First-principles data

## Si dangling bond back-bonded to three O atoms near the interface of SiO₂ on Si₀.₇₅Ge₀.₂₅(001) strained to Si, 3.6 Å deep in a-SiO₂, measured from interface 2
HISS results
remark: one site in one model; one charge is only metastable; the same calculation in HSE06 missed its lab check
thermodynamic charge-state transition energy (0/-1) from the valence band top of Si₀.₇₅Ge₀.₂₅: 2.00 eV